Calculated properties

At the HSE06 ΔSCF on r2SCAN geometries level, P on Al's site in alpha-Al2O3 in R-3c (charge 0, atom: O with 1 P at 1.73 Å and 3 Al at 1.88 to 2.18 Å, 1.7 Å from the defect) (remark: such values missed their lab check) shows an O 1s core-level binding energy shift from the defect-free crystal of 0.66 eV.
At the r2SCAN-D4//ωB97X-D3(BJ) level, the gas-phase dissociative electron attachment e⁻ + Mo(NtBu)F2 → Mo(NtBu)F⁻ + F (remark: not checked against measurements) shows a thermochemical threshold Eth(0 K) of 4.62 eV.
At the RPBE + Boltzmann transport with electron-phonon scattering level, L12 Rh3Ta (remark: the same calculation in r2SCAN missed its lab check on Hall coefficients for a constant mean free path) shows an ordinary low-field Hall coefficient RH at 295 K (negative for electrons) of 3.87 ×10⁻¹⁰ m³/C and a 295 K carrier Hall mobility (phonon scattering only) of 41 cm²/(V s).
According to scalar-relativistic CCSD(T), an isolated pair of neutral Rb and Ir atoms (lowest electronic state found, relative to the separate atoms) (remark: not checked against measurements; lacks spin-orbit coupling, which matters here) has an E_int at R = 1.1 Å of 143.1 eV, an E_int at R = 1.2 Å of 89.82 eV, an E_int at R = 1.3 Å of 56.48 eV, an E_int at R = 1.4 Å of 35.25 eV, an E_int at R = 1.5 Å of 21.63 eV and an E_int at R = 1.6 Å of 12.92 eV.